Computed values

HSE06 hybrid DFT run on ordered AlAs₀.₆₂₅Sb₀.₃₇₅ in No. 1, Sn-on-Sb substitution (site 3 of 3), 1 in 6 finished: calculated HOMO-LUMO energy gap ΔE_HL = 0.000 eV
DFT-LDA run on ordered Si₀.₅Ge₀.₁₂₅Sn₀.₃₇₅ in No. 38, neutral vacant Ge site, 32-atom cell finished: calculated HOMO-LUMO energy gap ΔE_HL = 0.000 eV
r2SCAN+D3(BJ) run on W2Mo2S5Te3 in P3m1 finished: calculated HOMO-LUMO energy gap ΔE_HL = 0.000 eV
HSE06 hybrid DFT run on tantalum arsenide (TaAs) in No. 109, Cd-on-Ta substitution, 1 in 18 finished: calculated HOMO-LUMO energy gap ΔE_HL = 0.000 eV
r2SCAN+D3(BJ)-ATM run on In3Ga5As7Sb in P1, Si substituting for In (next to 4 As), 1 in 6 finished: calculated HOMO-LUMO energy gap ΔE_HL = 0.000 eV
DFT (PBEsol) run on AlGa₄P₂Sb₃ in No. 160 finished: calculated HOMO-LUMO energy gap ΔE_HL = 0.000 eV
HSEsol run on AlGa₆N₃P₄ in No. 160 finished: calculated HOMO-LUMO energy gap ΔE_HL = 0.000 eV
DFT (PBEsol) run on magnesium selenate (MgSeO₄) in No. 62, P-on-O substitution (site 3 of 3), 1 in 32 finished: calculated HOMO-LUMO energy gap ΔE_HL = 0.874 eV
DFT (PBEsol) run on Al₃GaIn₂Sb₆ in No. 115, neutral Sb-on-In antisite defect, 24-atom cell finished: calculated HOMO-LUMO energy gap ΔE_HL = 0.000 eV
vdW-DF2 run on Li2CoSnS4 in Pc, Fe substituting for Co, 1 in 4 finished: calculated HOMO-LUMO energy gap ΔE_HL = 0.306 eV
AM05 run on chalcopyrite copper indium diselenide in No. 122, S-on-Se substitution, 1 in 16 finished: calculated HOMO-LUMO energy gap ΔE_HL = 0.000 eV
DFT-LDA run on CdHgSe₃Zn in No. 156 finished: calculated HOMO-LUMO energy gap ΔE_HL = 0.000 eV